When A15 trimolybdenum silicide is calculated with DFT (PBEsol) (remark: doubtful: two programs disagree under PBEsol), the imaginary part of the refractive index at 589 nm is 3.359.
We ran SOGGA on hexagonal hafnium nitride (HfN) (space group P-62m) ((0001) in-plane biaxial strain of +3%) and found that its DOS within ~0.2 eV of EF is 0.629 states/eV per atom, its elastic strain energy is 32.36 meV/atom and its mean in-plane stress (negative in compression) is 13.81 GPa.
When In4Ga2Sb3As3 (space group P-4m2) is calculated with SG4, the cell volume per atom is 29.3 Å³ per atom.
We ran HLE17 on orthorhombic Co2Fe3Pd2 (space group Imm2) and found that its DOS within ~0.2 eV of EF is 0.754 states/eV per atom, its spin polarization P close to the Fermi level is -71.10 % and its maximum site-projected spin moment is 2.975 μ_B.
We ran GAM on tetragonal Pt4Ti3 (space group I4/mmm) and found that its formation energy from the elements is -0.62 eV per atom.
We ran vdW-DF on tetragonal Cu3AgPd2 (space group I4/mmm) (ordered I4/mmm structure with 67% unlike-atom pairs) (remark: doubtful: it includes the strain energy of another functional's geometry) and found that its energy relative to the P4/mmm ordering is -5.532 meV/atom.
We ran HSE06+D3 on CuAs2O6 (space group P-1) (-0.8% uniaxial strain along [010]) and found that its calculated Eg is 3.93 eV.
When α-manganese dioxide is calculated with optPBE-vdW (remark: not the ground state), the calculated Eg is 0.64 eV. In the lab, it shows a band gap of 1.3 eV (α).